ZrHf2SSe5 (P3m1); rVV10 (remark: without LO-TO splitting); ω_max(Γ): 300 cm-1
SrAlGaSe4 (Ama2); r2SCAN (remark: without LO-TO splitting); ω_max(Γ): 395 cm-1
NbO (Pm-3m), uniaxial [111] strain of +1%; PBEsol (remark: without LO-TO splitting); ω_max(Γ): 503 cm-1
NbW2Mo9 (Immm), (010) biaxial strain, ε∥ = +1.5%, ε⊥ = 0; PBEsol (remark: without LO-TO splitting); ω_max(Γ): 259 cm-1